compound  space group  theory  remark  formation energy [eV per atom]
B2 Nb4 Se1 Ti1  P6̄m2  MACE-MPA-0 (machine-learned potential)  -  -0.4
Ba1 Pb1 Te2  P4/mmm  r2SCAN  -  -1.3
C1 Co1 Ge1 Sc2  C2/m  r2SCAN+rVV10  doubtful: it includes the strain energy of another functional's geometry  -0.5
TiPtNi2Si4  Pm  LDA  doubtful: it includes the strain energy of another functional's geometry  -0.5
CSe2  P-3m1  SevenNet-0 (machine-learned potential)  doubtful: it includes the strain energy of another functional's geometry  1.2
Ni6 Pd2 Pt1  C2/m  PET-OMat-S (machine-learned potential)  -  0.0
Ge1 In1 Ti2  P4/mmm  RPA@PBEsol  doubtful: it includes the strain energy of another functional's geometry  -0.3
Co2CuAl  P4/mmm  LDA  doubtful: it includes the strain energy of another functional's geometry  -0.2
Al1 Co1 Y1  Pnma  PET-OMat-S (machine-learned potential)  -  -0.5
Ba2 Cu1 P2  Cmc2₁  PET-MAD-S 1.6 (machine-learned potential)  -  -0.9
NiAg  Pmma  r2SCAN  -  0.3
ScBiS3  R3c  r2SCAN+rVV10  doubtful: it includes the strain energy of another functional's geometry  -1.3